First-principles data

vdW-DF run on nickel lead arsenide Ni5PbAs (P4/mmm) finished: N(E) within ~0.4 eV of E_F = 0.564 states/eV per atom
r2SCAN+SOC run on hafnium gallium antimonide Hf5Ga2Sb (Fmmm) finished: N(E) within ~0.4 eV of E_F = 0.925 states/eV per atom
DFT (PBEsol) run on Mg2Pt4AlGa3 (Fmm2) finished: N(E) within ~0.4 eV of E_F = 0.347 states/eV per atom, ΔE_mix vs. Pmmn MgPt2Ga2 and Pmmn MgPt2Al2 = -0.404 meV/atom
MVS run on h-TiAl2 finished: N(E) within ~0.4 eV of E_F = 0.417 states/eV per atom
vdW-DF2 run on IrWO5 (Amm2), F substituting for O (next to 2 Ir and 1 W), 1 in 20 finished: N(E) within ~0.4 eV of E_F = 0.334 states/eV per atom
HISS run on LaRuNiGa2 (P4/nmm) finished: N(E) within ~0.4 eV of E_F = 0.433 states/eV per atom
SCAN+rVV10 run on Sc3Hf3MnTeSe (P-6) finished: N(E) within ~0.4 eV of E_F = 0.751 states/eV per atom, electron spin polarization in an energy window around E_F = -2.37 %, highest spin moment of any atom = 1.922 Bohr magnetons
r2SCAN meta-GGA run on Co4Ga3Ge (P4/mmm) finished: N(E) within ~0.4 eV of E_F = 0.434 states/eV per atom, highest spin moment of any atom = 0.775 Bohr magnetons
SCAN run on Mg6YAg4 (P-6m2), Ca substituting for Mg (4-fold site), 1 in 18 finished: N(E) within ~0.4 eV of E_F = 0.428 states/eV per atom
r2SCAN meta-GGA run on Y4HfC3N2 (Cm) finished: N(E) within ~0.4 eV of E_F = 0.473 states/eV per atom, ΔE_mix vs. I4/m Y4HfN5 and I4/m Y4HfC5 = -2.543 meV/atom
optB88-vdW run on Ti6PtAu intermetallic (Pm-3) finished: N(E) within ~0.4 eV of E_F = 1.198 states/eV per atom
DFT (PBEsol) run on magnesium cobalt nickel nitride MgCoNi2N (P4/mmm) finished: N(E) within ~0.4 eV of E_F = 0.664 states/eV per atom, electron spin polarization in an energy window around E_F = -17.66 %, highest spin moment of any atom = 1.018 Bohr magnetons
r2SCAN meta-GGA run on NiPdAl2Pb2 (P-4m2) finished: N(E) within ~0.4 eV of E_F = 0.316 states/eV per atom, ΔE_mix vs. F-43m NiAlPb and F-43m PdAlPb = 1.860 meV/atom
sX-LDA run on titanium iridium silicide Ti2IrSi2 (C2/m), Ru(Ir) center, 1 in every 6 substituted finished: N(E) within ~0.4 eV of E_F = 0.505 states/eV per atom
rev-vdW-DF2 run on Hf2ZrRhAu2Al3 (Amm2), neutral Hf(Al) center (site 2 of 2), 36 atoms per supercell finished: N(E) within ~0.4 eV of E_F = 0.507 states/eV per atom
r2SCAN+SOC run on TaAl intermetallic (I4_1/amd) finished: N(E) within ~0.4 eV of E_F = 0.528 states/eV per atom
DFT (PBEsol) run on MgTiZn intermetallic (P4/nmm), Ca(Mg) center, 1 in every 8 substituted finished: N(E) within ~0.4 eV of E_F = 0.787 states/eV per atom
HSE06 hybrid DFT run on Mn3TeO8 (P2) finished: N(E) within ~0.4 eV of E_F = 0.051 states/eV per atom, electron spin polarization in an energy window around E_F = 100 %, highest spin moment of any atom = 3.538 Bohr magnetons
HSE06 hybrid DFT run on NiCu6Zn (P4/mmm), neutral Ni vacancy, 32-atom cell finished: N(E) within ~0.4 eV of E_F = 0.264 states/eV per atom
DFT (PBEsol) run on LaNi4Cu intermetallic (P-6m2), neutral La(i) center, 36 atoms per supercell finished: N(E) within ~0.4 eV of E_F = 0.957 states/eV per atom, total spin moment m_s of the cell = 0.000 Bohr magnetons, highest spin moment of any atom = 0.000 Bohr magnetons
HSE06 hybrid DFT run on Zr2AgIn intermetallic (P4/mmm) finished: N(E) within ~0.4 eV of E_F = 0.654 states/eV per atom
N12 run on LaScCu4 intermetallic (Cmmm) finished: N(E) within ~0.4 eV of E_F = 0.779 states/eV per atom
DFT (PBEsol) run on tantalum rhodium carbide Ta2RhC (R-3m), neutral V(Rh) center, 28 atoms per supercell finished: N(E) within ~0.4 eV of E_F = 0.561 states/eV per atom
r2SCAN meta-GGA run on BaAu3Bi3 intermetallic (P6_3/m) finished: N(E) within ~0.4 eV of E_F = 0.362 states/eV per atom
r2SCAN+SOC run on Mg2InBi intermetallic (P4/mmm), As(Bi) center, 1 in every 8 substituted finished: N(E) within ~0.4 eV of E_F = 0.353 states/eV per atom
mBEEF run on NbRhNi2 intermetallic (Pmmn) finished: N(E) within ~0.4 eV of E_F = 0.643 states/eV per atom
HSE06 hybrid DFT run on LaGa6 intermetallic (P4/nbm), In(Ga) center (5-fold site), 1 in every 24 substituted finished: N(E) within ~0.4 eV of E_F = 0.190 states/eV per atom
r2SCAN+rVV10 run on magnesium iron phosphide Mg2Fe3P (R-3m), Zn(Fe) center, 1 in every 12 substituted (remark: not the ground state) finished: N(E) within ~0.4 eV of E_F = 0.604 states/eV per atom, electron spin polarization in an energy window around E_F = -35.78 %, total spin moment m_s of the cell = 23.29 Bohr magnetons, highest spin moment of any atom = 2.447 Bohr magnetons
HSE12 run on δ-Al3Ni2, Ru(Ni) center, 1 in every 12 substituted finished: N(E) within ~0.4 eV of E_F = 0.224 states/eV per atom
r2SCAN meta-GGA run on Ta5Cr intermetallic (Cmmm) finished: N(E) within ~0.4 eV of E_F = 1.114 states/eV per atom
r2SCAN meta-GGA run on AlB2-type ScB2, Pb(Sc) center, 12.5% Pb-doped finished: N(E) within ~0.4 eV of E_F = 0.299 states/eV per atom
DFT (PBEsol) run on CuInTe2 (R3m), neutral Te vacancy (next to 3 Cu and 1 In), 28-atom cell finished: N(E) within ~0.4 eV of E_F = 0.154 states/eV per atom